First-principles data

[r²SCAN+rVV10] bilayer of MoSSe (Se-Mo-S from the bottom) on MoSSe (S-Mo-Se from the bottom) sliding from AbA BcB to AbA CaC stacking, sites labeled bottom to top, uppercase for anions and lowercase for cations (remark: not checked against measurements): shear domain wall energy γDW from the Frenkel-Kontorova model = 0.842 eV/nm, tensile domain wall energy (Frenkel-Kontorova model) = 1.365 eV/nm, tensile domain-wall width w from the Frenkel-Kontorova (FK) model = 7.03 nm
[r2SCAN] 4H-CSi, C vacancy defect, 4H polytype, charge -2, on the C site with 4 Si at 1.89 Å, atom: Si with 3 C at 1.90 to 1.97 Å and 1 Si at 2.46 Å, 1.9 Å from the defect (remark: the vacancy's electrons may be shared out unevenly): Si Bader charge q (ground state) = 1.64 e, defect-induced change in the Bader charge on silicon = -1.09 e
[ωB97M-V//ωB97X-D3(BJ)] the gas-phase dissociative electron attachment e⁻ + SrMe2 → SrMe⁻ + CH3 (remark: not checked against measurements): reaction threshold energy from thermochemistry at 0 K = 1.21 eV
[r2SCAN] amorphous oxide of In and Zn in the atomic ratio 5:1, O atom (bonded to 3 In and 1 Zn; 2.81 Å from the defect) (the higher in coupling of 2 such) at an O vacancy holding one H (charge +1; as H on metal; the missing O was bonded to 4 In; nearest metals In at 2.2 Å, In at 2.3 Å, In at 2.5 Å, In at 2.7 Å and Zn at 2.9 Å) (remark: such values missed their lab check; a learned potential made the glass; the sign means little, as η is near 1): NQCC C_Q for ¹⁷O = -1.43 MHz, ηQ = 0.93
[r²SCAN+rVV10] Si(100)-(2×1):H,OH (one of each per dimer, OH at the same end of every dimer in a row), band of the torsion of CH3 bonded to C (mixed with the skeletal bend at Hf bonded to three N and O; skeletal bend at N bonded to two C and Hf; one mode per cell) at the reacting site after the step O-H* + Hf(NEtMe)4 → O-Hf(NEtMe)3* + HNEtMe, slab model with a cell area of 1.2 nm² (remark: the product may have lower forms): contrib. of named motion to band = 25 %
[ωB97M-V//r²SCAN+rVV10] amorphous TiO2 with 4.1 OH/nm², (dimethylamino)trimethylsilane adsorbed, 1.46 nm² periodic slab model (remark: not checked against measurements; one patch of a glass that a learned potential made): molecular E_ads, negative for exothermic adsorption = -1.29 eV
[r²SCAN-D4//PBE0-D3(BJ)] gas-phase reaction BMe2(NC4H8) → BMe2 + NC4H8, NC4H8: pyrrolidino (remark: not checked against measurements): BDE_298 = 477.4 kJ/mol
[PBEsol] AlCu (space group C2/m), randomly distributed Al vacancies, 12.0 defects per 100 lattice sites, i.e. 24% of the Al sublattice (remark: the lattice partly rebuilt itself on relaxing; a cell changed shape, which a film might not allow; not fully relaxed): shortest Al–Al distance = 2.59 Å, smallest separation between any aluminum atom and its nearest copper neighbour = 2.31 Å, shortest Cu–Cu distance = 2.33 Å
[r2SCAN] amorphous indium gallium zinc oxide with an atomic ratio of In:Ga:Zn = 1:2:1, In atom (bonded to 5 O at 2.06 to 2.16 Å), quenched sample no. 2, free of defects (remark: such values missed their lab check, which had only other elements; a learned potential made the glass): ¹¹⁵In quadrupolar coupling constant C_Q = 152 MHz, ηQ = 0.23
[r²SCAN + SOC + Boltzmann transport with a constant mean free path] In2Bi (space group P63/mmc), r2SCAN structure (remark: the same calculation in r2SCAN missed its lab check; without dispersion, so weakly bound layers or chains may lie too far apart): apparent Hall density at T = 295 K based on the magnitude of the average RH = 1.65 ×10²² cm⁻³, Hall mobility per nm of mean free path at 295 K = 2.43 cm²/Vs
[r2SCAN] Al solute at the (11-21)[1-100] STGB in hcp Ru, substitutional at Ru site, 2.39 solute atoms/nm²: d_min(Al-Ru) = 2.51 Å, q_Bader(Al solute) = 2.05 e, increase in normal expansion over the pure, solute-free grain boundary = -0.01 Å
[rev-vdW-DF2] CH3CHCH adsorbed on the Si-terminated NbSi2(10-12) surface (remark: this method missed its lab check): formation energy relative to CH4(g) and H2(g) = 1.94 eV
[r²SCAN on r²SCAN+rVV10 geometries] Ta2O5 glass, one H2 molecule, at one supercell's bottleneck, ringed by 6 Ta and 6 O atoms and centred 1.74 Å from the nearest atom of the empty host, with a closest H–O contact of 2.11 Å (remark: not checked against measurements; a learned potential made the glass; bonds of the glass change): activation energy of permeability (peak of the lowest-barrier path across the glass, gas-phase reference) = 1.51 eV, diffusion barrier (highest point on the lowest-barrier path through the glass, relative to the lowest-energy site) = 1.57 eV
[B3LYP-D4/C-PCM] intermediate formed during F⁻-induced Si–O scission of the SiO2 model cluster Si(OSiH3)2(OH)-OH in water, 3 further explicit waters, etchant at 1 mol/L, associative path; at this point: adduct: distance between the central Si and the leaving O = 1.688 Å, Si–F distance to the incoming group = 1.767 Å, angle subtended at the central atom by the added group and the leaving group = 89 deg
[r²SCAN-D4//ωB97X-D3(BJ)] RhClBr⁺ formation from gas-phase RhCl2Br (e⁻ + RhCl2Br → RhClBr⁺ + Cl + 2e⁻) (remark: not checked against measurements; a ground state's spin is unsure): reaction threshold energy from thermochemistry at 0 K = 11.99 eV
[PW6B95-D3(BJ)//ωB97X-D3(BJ)] gas-phase reaction CH3C(O)OH + cyclo[OSiH2OSiH2OSiH2OSiH2] → CH3C(O)OSiH2OSiH2OSiH2OSiH2OH, second reactant: a molecular model of a siloxane ring of four Si; surface modeled: silica (remark: not checked against measurements): ΔH‡ (298 K, singlet path, vs. separated reactants) = 44.2 kJ/mol
[harmonic transition-state theory on RPBE//rev-vdW-DF2] loss of one H atom from adsorbed CHCCHCO to the surface, forming CCCHCO* and H*, on Si-terminated CoSi2(111): 200 °C forward rate constant, log10(k/s⁻¹) = 0.2, 300 °C forward rate constant, log10(k/s⁻¹) = 2.6, 400 °C forward rate constant, log10(k/s⁻¹) = 4.3, log10 kb (s⁻¹ per site, unit coverages) at 300 °C = 7.0, log10 of the reactive uptake coefficient per gas-surface collision at T = 300 °C = -1.9
[r²SCAN+rVV10] amorphous Al2SiO5, reaction Si-O + HF → Si-F + H-O of one molecule with one Si-O bond, at one 1.58 Å bond picked for a low transition state, with the attacked Si bonded to 4 O, and the leaving O to 1 Si and 1 Al at an angle of 142° to the bond, at the transition state (remark: a learned potential made the glass; other bonds change too; the highest of 4 saddles; the H passes by way of another atom; the attacked bond doesn't fully break): imaginary-mode wavenumber with the rest of the host held rigid = 297 cm^-1, d(Si–O) between the attacked and leaving atoms = 1.71 Å, distance between the attacked Si and the F of the molecule = 2.55 Å, internuclear distance r from the transferred H to the F of the attacking molecule = 2.08 Å, distance between the leaving O and the transferred H = 0.98 Å
[r²SCAN+rVV10//rev-vdW-DF2] Al(N(CH3)3) adsorbed on Rh(111) (remark: the same calculation in rev-vdW-DF2 missed its lab check; the slab's lower magnetic state isn't used): formation energy (reference phases: Al(s), CH4(g), NH3(g), H2(g)) = 0.01 eV
[PBE0-D3(BJ)//ωB97X-D3(BJ)] the gas-phase dissociative electron attachment e⁻ + SiMe(NC4H8) → Si(NC4H8)⁻ + CH3, ligand: pyrrolidino (remark: not checked against measurements; a ground state's spin is unsure): reaction threshold energy from thermochemistry at 0 K = 2.73 eV
[B2GP-PLYP-D3(BJ)//ωB97X-D3(BJ)] gaseous SiMe3(Me-amd), name: (N,N'-dimethylacetamidinato)trimethylsilane (remark: not checked against measurements): vertical ionization energy = 7.87 eV, adiabatic ionization energy (AIE) = 7.50 eV
[PBEsol on HSE06 geometries] baddeleyite-type HfO2, H–Si defect pair (H_i–Si_Hf), charge 0, spin 1/2, about C1 symmetry, nucleus: O with 1 H at 1.00 Å and 3 Hf at 2.16 to 2.23 Å, 2.89 Å from the atom with the most spin (remark: this charge is never the stable one): ¹⁷O isotropic hyperfine coupling constant = -64.6 MHz, ¹⁷O anisotropic hfi parameter (A∥ − a)/2 = -14.1 MHz, quadrupolar coupling constant χ of oxygen-17 = -5.08 MHz, Voronoi spin population of the atom = 0.080 electrons
[HSE06] Gd–Sc co-doped polar o-phase Hf0.5Zr0.5O2 (Pca2_1) with Gd on 6.25% and Sc on 6.25% of cation sites, compensated by vacancies on 3.12% of O sites, fully relaxed Hf14Zr14Gd2Sc2O62 supercell, one special quasi-random structure (remark: not checked against measurements; the polar phase is strongly distorted): orientationally averaged ε∞ = 4.45
[ωB97M-V//ωB97X-D3(BJ)] loss of Cl⁻ from gaseous YCl3(C2H4)⁻ to give YCl2(C2H4) (remark: not checked against measurements): fragmentation energy at 0 K = 3.09 eV
[HSE06 on r²SCAN geometries] InGaZnO4 in the amorphous phase, O atom (bonded to 2 In, 1 Ga and 1 Zn; 2.91 Å from the defect) at an O vacancy (charge 0; the missing O was bonded to 2 In and 1 Zn; nearest metals In at 1.7 Å, In at 2.0 Å, Zn at 2.6 Å, Ga at 3.4 Å and Ga at 3.7 Å) (remark: such values missed their lab check; a learned potential made the glass): NQCC C_Q for ¹⁷O = 3.09 MHz
[r²SCAN+rVV10] amorphous SiO2 with 4.1 OH per nm², reaction [C2H3O2]* + Ru(acac)2(CO)2 → [C2H3O2]Ru(acac)2(CO)* + CO (Ru(acac)2(CO)2 = bis(acetylacetonato)dicarbonylruthenium) at a full inhibitor layer of acetic acid (bound by AcOH + OH* → C2H3O2* + H2O; 3.4 per nm²), 1.45 nm² cell (remark: not checked against measurements; an unconfirmed saddle; one patch of a glass that a learned potential made; the slab has a lower form): energy of the transition state with respect to the separated reactants = 1.35 eV
[LAK] SSb3Zr5 (space group P6_3/mcm), structure optimized with r2SCAN: a-axis ρ₀λ figure of merit in the constant-mean-free-path approximation = 32.9 ×10⁻¹⁶ Ω m², c-axis ρ₀λ figure of merit in the constant-mean-free-path approximation = 15.9 ×10⁻¹⁶ Ω m², ρ×λ figure of merit (constant mean free path, from the isotropic average of the conductivity tensor) = 24.2 ×10⁻¹⁶ Ω m²
[r²SCAN-D4//ωB97X-D3(BJ)] gas-phase dissociation SiMe2(OEt) → SiMe2 + OEt (remark: not checked against measurements; a structure keeps a stray imaginary mode): ΔE_diss(0 K) = 3.83 eV
[PBEsol] Zn/Hf co-substituted wurtzite AlN with cation-site fractions of 16.7% Zn and 16.7% Hf, film orientation (0001), -1% biaxial strain, Al32Zn8Hf8N48 simulation cell, one quasi-random structure (remark: not checked against measurements): static dielectric constant perpendicular to c at fixed strain = 9.98, low-frequency dielectric constant for E ∥ c, clamped cell = 13.36
[detailed balance with unit sticking on r²SCAN+rVV10//rev-vdW-DF2] Ir(MeCp)(chd) adsorbed on Ir(211), chd: 1,3-cyclohexadiene (remark: the same calculation in rev-vdW-DF2 missed its lab check on binding energies; some starts fell apart, so it may be short-lived): log10(kd/s⁻¹) for desorption at 200 °C = -40.3, log10(kd/s⁻¹) for desorption at 300 °C = -29.8, log10(kd/s⁻¹) for desorption at 400 °C = -22.5
[HSE06 + transition-state theory with r²SCAN prefactors] oxygen vacancy in amorphous In–Ga–O (In:Ga = 1:5), N = 180 atoms, sample 6 (remark: a learned potential made the glass; not checked against measurements; corrected for the glass's own relaxation): base-10 logarithm of the defect diffusivity in cm²/s at 100 °C in the +2 charge state = -27.2, base-10 logarithm of the defect diffusivity in cm²/s at 200 °C in the +2 charge state = -21.6, base-10 logarithm of the defect diffusivity in cm²/s at 300 °C in the +2 charge state = -18.0, base-10 logarithm of the defect diffusivity in cm²/s at 400 °C in the +2 charge state = -15.4
[r²SCAN-D4/SMD//B3LYP-D4 with 12 explicit outer waters] acid ionization [WOF3(OH)(H2O)](aq) ⇌ H⁺(aq) + [WO2F3(H2O)]⁻(aq) (remark: the same calculation in ωB97M-V/SMD missed its lab check; the method's mean absolute error on like measurements is 2.6 log units): negative base-10 logarithm of the acid dissociation constant at 25 °C = -0.3